Simulation summary

## MgSc2S3 [P-3m1]
r2SCAN results
nearest neighbours (Sc–S): 2.54 Å
nearest neighbours (Mg–S): 2.60 Å

## C$_2$LiO$_6$Y [No. 15]
r2SCAN results
nearest neighbours (C–O): 1.27 Å
nearest neighbours (Li–O): 1.85 Å
nearest neighbours (Y–O): 2.36 Å

## InTi$_3$ [No. 223]
r2SCAN results
nearest neighbours (Ti–Ti): 2.62 Å
nearest neighbours (Ti–In): 2.93 Å

## IrMo$_2$Ti$_8$ [No. 12]
r2SCAN results
nearest neighbours (Ti–Mo): 2.50 Å
nearest neighbours (Ti–Ir): 2.57 Å

## Ag$_8$SnZn$_2$ [No. 10]
r2SCAN results
nearest neighbours (Ag–Zn): 2.65 Å
nearest neighbours (Ag–Sn): 2.82 Å

## Cu$_2$LaZn [No. 160]
r2SCAN results
nearest neighbours (Cu–Cu): 2.45 Å
nearest neighbours (Cu–Zn): 2.54 Å
nearest neighbours (La–Cu): 3.00 Å

## Ag2CuSn [P4/mmm]
r2SCAN results
nearest neighbours (Ag–Ag): 2.85 Å
nearest neighbours (Cu–Sn): 2.85 Å

## Cs2NaZrI6 [C2/m]
r2SCAN+rVV10 results
nearest neighbours (Zr–I): 2.91 Å
nearest neighbours (Na–I): 3.07 Å
nearest neighbours (Cs–I): 3.85 Å

## FeNbMo2Se8 [Pmm2]
r2SCAN+rVV10 results
nearest neighbours (Fe–Se): 2.44 Å
nearest neighbours (Mo–Se): 2.53 Å
nearest neighbours (Nb–Se): 2.54 Å

## La2Co3IrP4 [P-4m2]
r2SCAN results
nearest neighbours (Co–P): 2.27 Å
nearest neighbours (Ir–P): 2.40 Å
nearest neighbours (La–P): 3.01 Å

## ordered Sr$_{1.5}$Ca$_{0.5}$Pt [No. 12]
r2SCAN results
nearest neighbours (Ca–Pt): 2.90 Å
nearest neighbours (Sr–Pt): 3.06 Å

## Ca2Au2Al [C2/m]
r2SCAN results
nearest neighbours (Au–Al): 2.56 Å
nearest neighbours (Ca–Au): 3.08 Å

## Nb$_2$Pd [No. 129]
r2SCAN results
nearest neighbours (Nb–Pd): 2.72 Å
nearest neighbours (Nb–Nb): 2.82 Å

## Cu$_2$IrZn$_2$ [No. 15]
r2SCAN results
nearest neighbours (Cu–Zn): 2.58 Å
nearest neighbours (Ir–Zn): 2.59 Å

## Cr$_3$MgO$_{24}$S$_6$ [No. 146]
r2SCAN+U results
nearest neighbours (S–O): 1.44 Å
nearest neighbours (Cr–O): 1.93 Å
nearest neighbours (Mg–O): 2.04 Å

## Ag$_{12}$Sr [No. 139]
r2SCAN results
nearest neighbours (Ag–Ag): 2.75 Å
nearest neighbours (Sr–Ag): 3.39 Å

## TiV3O8 [P1]
r2SCAN+U results
nearest neighbours (V–O): 1.65 Å
nearest neighbours (Ti–O): 1.73 Å

## As$_2$MgS$_4$ [No. 12]
r2SCAN+rVV10 results
nearest neighbours (As–S): 2.20 Å
nearest neighbours (Mg–S): 2.55 Å

## Br$_8$MnPb$_2$Sn [No. 10]
r2SCAN+U+rVV10 results
nearest neighbours (Mn–Br): 2.70 Å
nearest neighbours (Sn–Br): 2.94 Å
nearest neighbours (Pb–Br): 3.00 Å

## AmCl$_4$Zn [No. 88]
r2SCAN+rVV10 results
nearest neighbours (Zn–Cl): 2.28 Å
nearest neighbours (Am–Cl): 2.93 Å

## PtSr$_4$Zn$_3$ [No. 25]
r2SCAN results
nearest neighbours (Pt–Zn): 2.58 Å
nearest neighbours (Zn–Zn): 2.62 Å
nearest neighbours (Sr–Pt): 3.16 Å
nearest neighbours (Sr–Zn): 3.19 Å

## ThTl$_3$ [No. 221]
r2SCAN results
nearest neighbours (Th–Tl): 3.40 Å

## Zr3Ni12Al [P4/mmm]
r2SCAN results
nearest neighbours (Ni–Al): 2.48 Å
nearest neighbours (Ni–Ni): 2.48 Å
nearest neighbours (Zr–Ni): 2.60 Å

## Ba$_3$In$_2$Zn$_3$ [No. 63]
r2SCAN results
nearest neighbours (Zn–In): 2.72 Å
nearest neighbours (Zn–Zn): 2.86 Å
nearest neighbours (Ba–Zn): 3.40 Å

## Cs2GeS4 [C2/m]
r2SCAN+rVV10 results
nearest neighbours (S–S): 2.08 Å
nearest neighbours (Ge–S): 2.14 Å
nearest neighbours (Cs–S): 3.49 Å

## CsMnTe$_2$ [No. 12]
r2SCAN+rVV10 results
nearest neighbours (Mn–Te): 2.71 Å
nearest neighbours (Cs–Mn): 3.76 Å

## Cd$_2$CuF$_9$Tl$_3$ [No. 12]
r2SCAN+U results
nearest neighbours (Cu–F): 1.90 Å
nearest neighbours (Cd–F): 2.20 Å
nearest neighbours (Tl–F): 2.91 Å

## Ca$_4$Co$_7$CuO$_{24}$Sr$_4$ [No. 8]
r2SCAN+U results
nearest neighbours (Co–O): 1.77 Å
nearest neighbours (Cu–O): 1.95 Å
nearest neighbours (Ca–O): 2.35 Å
nearest neighbours (Sr–O): 2.46 Å

## BeBr$_6$GeRb$_2$ [No. 146]
r2SCAN+rVV10 results
nearest neighbours (Be–Br): 2.08 Å
nearest neighbours (Ge–Br): 2.50 Å
nearest neighbours (Rb–Br): 3.56 Å

## Ga$_6$GeMg$_2$ [No. 71]
r2SCAN results
nearest neighbours (Ga–Ga): 2.72 Å
nearest neighbours (Ga–Ge): 2.79 Å
nearest neighbours (Mg–Ge): 2.93 Å

## Br$_5$CdK$_3$ [No. 140]
r2SCAN+rVV10 results
nearest neighbours (Cd–Br): 2.58 Å
nearest neighbours (K–Br): 3.19 Å

## LaNNiSi [No. 129]
r2SCAN results
nearest neighbours (Si–N): 1.77 Å
nearest neighbours (Ni–Si): 2.28 Å
nearest neighbours (La–N): 2.49 Å